DFT results

| Crystal | Space group | System | Functional | Remark | Result |
|---|---|---|---|---|---|
| normal Si-Si linkage near the interface of Si-lattice-matched strained Si$_{0.75}$Ge$_{0.25}$(001) with SiO$_2$ | - | 1.6 Å into the Si0.75Ge0.25 from interface 1, total charge 0, reaction: Si-Si + HF → Si-F + H-Si | r2SCAN+rVV10 + transition-state theory with a kT/h prefactor | one path at one site in one model; not checked against measurements | lg(k$_f$/s⁻¹), ZPE-corrected, at 125 °C -9.9; lg(k$_f$/s⁻¹), ZPE-corrected, at 400 °C -0.4 |
| Cu in place of one Si atom 0.4 Å below the Si-terminated ZrSi2(021) surface | - | axes c < a < b, Cu relaxes off the site | RPBE on rescaled rev-vdW-DF2 geometries | the same calculation in rev-vdW-DF2 missed its lab check on pure metals | E$_{sub}$ (Cu replacing Si, solid Cu and Si as references) -0.02 eV; impurity segregation energy, E(this site) − E(same site type 5.3 Å deep) -0.96 eV |
| InGaZnO4 | P2/m | Hf on In's site next to a vacancy of Zn, Ga and Zn ordered in rows, charge 0, spin 1/2, on the In site with 6 O at a mean 2.19 Å, about C1 symmetry, nucleus: O with 2 Ga at 1.86 to 2.18 Å and 2 Zn at 2.01 to 2.02 Å, 2.53 Å from the atom with the most spin | PBEsol on HSE06 geometries | this charge is never the stable one | a$_{iso}$(¹⁷O) -4.01 MHz; b(¹⁷O) in A∥ = a + 2b -15.5 MHz; ¹⁷O quadrupolar coupling constant C$_Q$ -2.64 MHz; spin density integrated over the atom's Voronoi cell 0.093 electrons |
| Al(C$_2$H$_5$)I(ads) → Al(C$_2$H$_5$)(ads) + I(ads) on Al-terminated γ-TiAl(110) | - | - | harmonic transition-state theory on rev-vdW-DF2 | this method missed its lab check on barriers | log10(k$_f$/s⁻¹) at 200 °C 12.0; log10(k$_f$/s⁻¹) at 300 °C 12.0; log10(k$_f$/s⁻¹) at 400 °C 12.1; log10 of the reverse rate coefficient in s⁻¹ per surface site at 300 °C, for unit coverages of the reacting species 12.0 |
| a-SiO$_2$ (4.1 OH/nm²) | - | reaction MoF6 → MoF5* + F* at a full inhibitor layer of acetic acid (bound by AcOH + OH* → C2H3O2* + H2O; 3.4 per nm²), less one molecule per cell,, at a gas pressure of 10 Pa, in a 1.45 nm² simulation cell | transition-state theory on r2SCAN+rVV10 | not checked against measurements; an unconfirmed saddle; one patch of a glass that a learned potential made; the product can fall back, so it assumes a further step that takes 1 s; the slab has a lower form; with estimated vibrations | log10(net TOF / s⁻¹) at 250 °C, without competing reactions -12.6; log10(net TOF / s⁻¹) at 400 °C, without competing reactions -12.7; log10(net TOF / s⁻¹) at 550 °C, without competing reactions -12.8 |
| reaction ZrFCl$_3$(g) → ZrCl$_3$(g) + F(g) | - | - | PBE0-D3(BJ)//ωB97X-D3(BJ) | not checked against measurements | energy required to break the bond at T = 0 K 6.37 eV |
| aqueous half-reaction [SnF2(OH)2(H2O)2] + 2 H⁺ + 2 e⁻ ⇌ [SnF2(H2O)] + 3 H2O | - | - | r2SCAN-D4/SMD//B3LYP-D4 with no outer waters | the same calculation in ωB97M-V/SMD missed its lab check; the method's mean absolute error on like measurements is 0.26 V | standard-state reduction potential referenced to SHE 0.28 V |
| gas-phase electron-impact dissociative ionization e + TiCl(OH)$_2$ → TiCl(OH)⁺ + OH + 2e | - | - | r2SCAN-D4//ωB97X-D3(BJ) | not checked against measurements | thermochemical onset at 0 K 12.43 eV |